First-principles data

crystal & symmetry & system & functional & N(E) within ~0.4 eV of EF [states/eV per atom] & spin polarisation near the Fermi level [%] & net spin magnetic moment per cell [μ_B] & largest local magnetic moment (spin contribution) [μ_B] \\
\hline
CoNi₂ & Immm & neutral nickel vacancy (V(Ni)), cell size N_atoms = 27 & DFT (r2SCAN) & 0.908 & -69.61 & 29.46 & 2.101 \\